Computed values

compound, space group, case, method, remark, result
one Cl atom replacing one O atom in a-InGaZnO₄ at a reduced density of 4.75 g/cm³, -, "Fermi level at the conduction band minimum, against ½Cl2 and ½O2", HSE06 (relaxed in HSE06), "a learned potential made the glass; not checked against measurements; some of its traps are shallow in r2SCAN, and may ionise in a larger cell", "σ(E_f) over sites, q = -1 0.50 eV"
amorphous HfO2 with 6.7 OH per nm², -, "reaction O-H* + Ru(EtCp)2 → O-Ru(EtCp)* + EtCpH (Ru(EtCp)2 = bis(ethylcyclopentadienyl)ruthenium) at a full inhibitor layer of butanethiol (bound by BuSH + OH* → C4H9S* + H2O; 3.3 per nm²), less one molecule per cell,, 1.19 nm² cell, gas at 10 Pa", transition-state theory on HSE06-D3(BJ)//r²SCAN+rVV10, "not checked against measurements; a lower path may exist; one patch of a glass that a learned potential made; the product can fall back, so it assumes a further step that takes 1 s; with estimated vibrations", "log10(net TOF / s⁻¹) at 150 °C, without competing reactions -19.9; log10(net TOF / s⁻¹) at 250 °C, without competing reactions -15.5; log10(net TOF / s⁻¹) at 350 °C, without competing reactions -12.9"
a single Ru adatom at an A step (with a square microfacet) of Ni(111), -, -, transition-state theory on r²SCAN+rVV10 with RPBE's prefactor, this method missed its lab check on barriers, "downhill hop rate across the step edge, per path, 25 °C 0.33 s⁻¹; downhill hop rate across the step edge, per path, 100 °C 120 s⁻¹; downhill hop rate across the step edge, per path, 250 °C 94000 s⁻¹; downhill hop rate across the step edge, per path, 400 °C 3.8e+06 s⁻¹"
rutile GeO2, P42/mnm, "vacancy of Ge, charge -2, spin 1, about Ci symmetry, nucleus: Ge with 6 O at 1.74 to 1.96 Å, 1.9 Å from the atom with the most spin, mean of 2 alike", PBEsol on HSE06 geometries, the isotropic part lacks core polarization, isotropic component of the germanium-73 hyperfine tensor 6.04 MHz; b(⁷³Ge) (hyperfine tensor with A∥ = a + 2b) 0.11 MHz
SiI(CH₃)₃(ads) on Mo(110), -, -, r²SCAN+rVV10//rev-vdW-DF2, the same calculation in rev-vdW-DF2 missed its lab check, "adsorption energy (negative values indicate binding) -1.25 eV; E_f (vs. CH₄(g), SiH₄(g), HI(g), H₂(g)) -1.46 eV"
gas-phase dissociative electron attachment e⁻ + acnac → CH3NCCHC(O)CH3⁻ + CH3, -, parent molecule: the neutral radical of the 4-methylamino-3-penten-2-onato ligand, PBE0-D3(BJ)//ωB97X-D3(BJ), not checked against measurements, thermochemical threshold E_th(0 K) 1.27 eV
amorphous In-Ga-Zn oxide (In:Ga:Zn = 4:2:3), -, "O atom (bonded to 1 Ga and 1 Zn; to 1 Ga and 2 Zn without the defect; 3.37 Å from the defect) at an O vacancy (charge 0; the missing O was bonded to 2 In and 2 Zn; nearest metals In at 2.1 Å, Zn at 2.1 Å, Zn at 2.6 Å, In at 3.2 Å and In at 3.5 Å)", LAK on r²SCAN geometries, such values missed their lab check; a learned potential made the glass; it may ionize in a larger cell; includes a lasting rearrangement of the glass, ¹⁷O quadrupole coupling C_Q (eQV_zz/h) -3.95 MHz
clean Pt(111) surface, -, "reaction EtOH → C2H5O* + H* (by C-H scission; EtOH = ethanol), 1.07 nm² cell", r²SCAN+rVV10, its electronic state is in doubt, C–H separation at the saddle point for the bond that breaks 1.54 Å; lower bound on the imaginary frequency of the transition state 811 cm^-1; ZPE(TS) − ZPE(separated reactants) -0.14 eV
β-Si3N4, P63/m, "C on Si's site, charge +1, spin 1/2, about Cs symmetry, nucleus: Si with 4 N at 1.73 to 1.75 Å, 3.34 Å from the atom with the most spin, mean of 2 alike", r²SCAN on HSE06 geometries, the isotropic part lacks core polarization, A_iso(²⁹Si) 3.04 MHz; anisotropic HF interaction constant b for ²⁹Si (defined by A∥ = a + 2b) -0.53 MHz
gas-phase reaction e + CFBr₃ → CBr₃ + F⁺ + 2e, -, -, PBE0-D3(BJ)//ωB97X-D3(BJ), -, thermochemical threshold E_th(0 K) 21.70 eV
non-crystalline SiO₂ with 4.1 surface OH groups per square nanometer, -, "reaction O-H* + Ru(cymene)(chd) → O-Ru(chd)(cymene·H)* (Ru(cymene)(chd) = (1,3-cyclohexadiene)(p-cymene)ruthenium) at a full inhibitor layer of acetic acid (bound by AcOH + OH* → C2H3O2* + H2O; 3.4 per nm²), less one molecule per cell,, 1.45 nm² cell, gas at 10 Pa", transition-state theory on optB88-vdW//r²SCAN+rVV10, "not checked against measurements; an unconfirmed saddle; one patch of a glass that a learned potential made; the product can fall back, so it assumes a further step that takes 1 s; the slab has a lower form; with estimated vibrations", "log10(net TOF / s⁻¹) at 150 °C, without competing reactions -13.7; log10(net TOF / s⁻¹) at 250 °C, without competing reactions -14.2; log10(net TOF / s⁻¹) at 350 °C, without competing reactions -14.5"
magnesium–rhodium neutral-atom pair in isolation, -, "lowest electronic state found, relative to the separate atoms", scalar-relativistic MP2, not checked against measurements, interatomic potential at 1.1 Å 56.12 eV; interatomic potential at 1.2 Å 35.13 eV; interatomic potential at 1.3 Å 22.05 eV; interatomic potential at 1.4 Å 13.81 eV; interatomic potential at 1.5 Å 8.562 eV; interatomic potential at 1.6 Å 4.892 eV
P_S in free-standing puckered monolayer SnS, -, -, rev-vdW-DF2, an unsure charge correction; such values missed their lab check, "charge-state transition level (+2/+1) referenced to the VBM -0.51 eV; charge-state transition level (+2/+1) under the CBM 2.01 eV; Fermi-level position of the +2/+1 charge-state transition, with the vacuum level as zero -5.30 eV"
"loss of one H atom from adsorbed CHOH to the surface, forming HCO* and H*, on Al-terminated Al₃Ta(110)", -, -, RPBE//rev-vdW-DF2, not checked against measurements, ΔE_rxn (species adsorbed separately) -0.11 eV
F-Si(100)(2×1) with one Si-F bond on each dimer atom, -, "one impact of a neutral 50 eV Ar atom, incident along the normal, on a line that passes 1.31 Å from Si 2.5 Å below the top and 0.63 Å from Si 3.9 Å below the top, slab at 0 K", r²SCAN+rVV10 on r²SCAN geometries, "not checked against measurements; one trajectory, not a mean", "lasting energy change (of the relaxed slab holding the Ar and whatever left it, at rest, over the untouched slab and the free projectile) 5.79 eV"
rutile-structured TiO₂, -, "(100) film strained 25% of the way to the lattice of RuO2, space group Pnn2, the ideal rutile cell's axes", GGA-PBEsol, "the same calculation in r2SCAN+rVV10 missed its lab check; functionals disagree on whether it's polar; the cell is polar, so this may be a frozen ferroelectric's response; r2SCAN+rVV10 missed a lab check of how strain shifts anatase's soft mode; undoped rutile TiO2 comes out much too soft", soft-mode wavenumber along a 102 cm^-1; soft-mode frequency along the b axis 106 cm^-1; ω_soft (E ∥ c) 100 cm^-1; proportion of the ionic dielectric response along a arising from the soft phonon 0.99; relative weight of the soft mode in the phonon part of the permittivity (E ∥ b) 0.99; ratio of the soft-mode dielectric strength to the ionic permittivity along c 1
IrGa2, Cmcm, "r2SCAN structure, axes a < c < b", r²SCAN with spin–orbit coupling + Boltzmann transport with a constant mean free path, the same calculation in r2SCAN missed its lab check; the mean Hall coefficient's sign depends on the scattering that is assumed; so anisotropic that a polycrystal's value can lie far from the mean, "ordinary R_H at 295 K (H ∥ a, low-field limit, negative if electron-like) -5.17 ×10⁻¹⁰ m³/C; ordinary low-field Hall coefficient R_H for B ∥ b at 295 K (negative for electrons) 3.09 ×10⁻¹⁰ m³/C; low-field ordinary Hall coefficient R_H at 295 K for B ∥ c 2.87 ×10⁻¹⁰ m³/C; ordinary R_H at 295 K (low-field limit, directional average, negative if electron-like) 0.263 ×10⁻¹⁰ m³/C"
BaTiO₃ perovskite, -, "(111) film at -2% biaxial strain, space group R3m, pseudocubic axes a ≤ b ≤ c, single domain at 0 K and fixed strain", LDA, "the same calculation in r2SCAN+rVV10 missed its lab check; functionals disagree over twofold along one direction; the cell is polar, so this may be a frozen ferroelectric's response", "smallest principal static dielectric constant ε_s,min 133; middle principal value of the diagonalised static permittivity tensor 161; largest eigenvalue of the static dielectric tensor 173"
selenium–rhodium neutral-atom pair in isolation, -, "lowest electronic state found, relative to the separate atoms", scalar-relativistic r²SCAN, not checked against measurements, interatomic potential at 1.3 Å 38.43 eV; interatomic potential at 1.4 Å 22.55 eV; interatomic potential at 1.5 Å 12.40 eV; interatomic potential at 1.6 Å 6.000 eV; interatomic potential at 1.8 Å -0.627 eV; interatomic potential at 2 Å -2.952 eV
gas-phase dissociative electron attachment e⁻ + ZnMe(NiPr2) → Zn(NiPr2) + CH3⁻, -, -, PBE0-D3(BJ)//ωB97X-D3(BJ), not checked against measurements, thermochemical threshold E_th(0 K) 3.26 eV
monoclinic (P21/c) Hf₀.₅Zr₀.₅O₂ with Gd on 12.5% and Ce on 6.25% of cation sites and compensating vacancies on 3.12% of O sites, -, "stress-free, one quasi-random Hf13Zr13Gd4Ce2O62 cell", r²SCAN+rVV10, not checked against measurements, shortest pseudocubic lattice parameter 5.198 Å; intermediate-length cell edge in the pseudocubic setting 5.241 Å; longest pseudocubic axis 5.355 Å
gaseous IrF4, -, -, r²SCAN-D4//PBE0-D3(BJ), -, broken-symmetry (BS) doublet energy referenced to the quartet 53.1 kJ/mol
Si3Ge (P-4m2) with Bi on 2.08% of the Si sites (7.5×10²⁰ cm⁻³), -, "ordered alloy, periodic array of neutral dopants, site beside 2 Si and 2 Ge, at the undoped r2SCAN lattice, site symmetry mm2, no spin-orbit coupling", TASK on r²SCAN geometries, "not checked against measurements; another form is close in energy, and other methods may prefer it; the sampled k-points may miss some valleys", height of the Fermi level above the conduction band bottom 0.385 eV
V_O in a-Ga-Zn-O (Ga:Zn = 1:2), -, "mean over sites, Fermi level at the conduction band minimum, against ½O2", r²SCAN, a learned potential made the glass; not checked against measurements, formation energy of the defect in the +2 charge state 3.82 eV; formation energy of the defect in the 0 charge state 3.82 eV
reaction Al(N(CH3)2)2(iPr-amd)* → Al(N(CH3)2)(iPr-amd)* + N(CH3)2* on Al/Co-terminated CoAl(110), -, "iPr-amd: N,N'-diisopropylacetamidinate", harmonic transition-state theory on RPBE//rev-vdW-DF2, -, "lg(k_rev/s⁻¹) at 300 °C, site-normalised, unit coverages -0.3; reactive sticking coefficient at 300 °C (log10) -18.8"
rock-salt magnesium oxide, -, "oxygen monovacancy (V_O), neutral, 1e20 defects/cm³", r²SCAN + T-matrix and Boltzmann transport, this method missed its lab check; the change in the bonds probably reaches beyond the atoms calculated; a lower structure may have been missed; this charge state may not be the stable one, 200 K lattice thermal conductivity 79.5 W/(m·K); 400 K lattice thermal conductivity 36.4 W/(m·K); 600 K lattice thermal conductivity 23.0 W/(m·K)
Ga₂O₃ (gallium oxide), No. 12, "brittle cleavage parallel to the (001) crystallographic plane, β-gallia-type structure, axes b < c < a, β = 104°, cut between atomic planes 0.71 Å apart, with O outermost on both sides", r²SCAN, -, normal traction T_n at rigid opening δ = 0.15 Å 19.0 GPa; normal traction T_n at rigid opening δ = 0.3 Å 29.0 GPa; normal traction T_n at rigid opening δ = 0.45 Å 33.6 GPa; normal traction T_n at rigid opening δ = 0.54 Å 34.7 GPa; normal traction T_n at rigid opening δ = 0.6 Å 34.0 GPa; normal traction T_n at rigid opening δ = 0.8 Å 31.1 GPa
gaseous CH2Cl2⁻, -, "doublet, in loosely held pieces, anion of: dichloromethane", ωB97X-D3(BJ), -, minimum interatomic separation between C and H 1.080 Å; minimum interatomic separation between C and Cl 1.710 Å
a-In₂O₃, -, "O atom (neighbours In at 2.06 Å (which has 5 O), In at 2.09 Å (5 O), In at 2.13 Å (6 O); 2.43 Å from the defect) at an O vacancy (charge +1; the missing O was bonded to 4 In; nearest metals In at 1.9 Å, In at 2.2 Å, In at 2.3 Å, In at 2.6 Å and In at 3.6 Å)", LAK on r²SCAN geometries, a learned potential made the glass; it may ionize in a larger cell; this form is never the stable one in HSE06, local s spin magnetization inside the PAW sphere 0.004 electrons; p-electron spin moment of the atom within its PAW sphere 0.032 electrons
gaseous TaH, -, name: tantalum monohydride, ωB97M-V//ωB97X-D3(BJ), "not checked against measurements; includes a large, rough spin-orbit shift; a ground state's spin is unsure", vertical IE 7.33 eV; adiabatic ionisation potential (AIP) 7.33 eV
gaseous SnF4(NCMe), -, name: (acetonitrile)tetrafluorotin, binary-encounter-Bethe (BEB) theory on Hartree-Fock orbitals with an ωB97M-V threshold, not checked against measurements; its ionization threshold is unsure, total electron-impact ionization cross section Q_ion(15 eV) 0.178 Å²; total electron-impact ionization cross section Q_ion(20 eV) 1.61 Å²; total electron-impact ionization cross section Q_ion(30 eV) 5.49 Å²; total electron-impact ionization cross section Q_ion(50 eV) 9.59 Å²; total electron-impact ionization cross section Q_ion(70 eV) 11.2 Å²; total electron-impact ionization cross section Q_ion(100 eV) 11.8 Å²
copper–niobium neutral-atom pair in isolation, -, "lowest electronic state found, the interaction energy over the bare nuclei's repulsion", scalar-relativistic r²SCAN, not checked against measurements, screening function at an interatomic distance of 2.2 Å -0.000220